Simulation summary

[r²SCAN+rVV10] Pd₈OsSe₁₅ (space group R3, #146): net magnetization = 0.00 μB per atom
[r²SCAN+U+rVV10] K3Ni2O4 (space group Cmcm) (remark: the magnetic order is undecided): net magnetization = 0.11 μB per atom